Simulation summary

We ran HSE06 on r2SCAN geometries on an O atom (bonded to 1 In, 2 Ga and 1 Zn; 3.71 Å from the defect) at interstitial H (charge -1; as H on metal; nearest metals Ga at 1.7 Å, In at 2.0 Å, In at 2.7 Å, Ga at 3.1 Å and Ga at 3.1 Å) in InGaZnO4 (amorphous, quench rate = 270 K/ps) (remark: such values missed their lab check; a learned potential made the glass; usually not the lowest form at this charge) and found that its C_Q(¹⁷O) is -2.61 MHz.